Q: What does PET-OMAD-S (machine-learned potential) give for Sn4SSe2Te [#160]?
A: The formation energy is -0.40 eV/atom.

Q: What does TM give for La6MoO12 [#148] (remark: doubtful: it includes the strain energy of another functional's geometry)?
A: The formation energy is -3.27 eV/atom.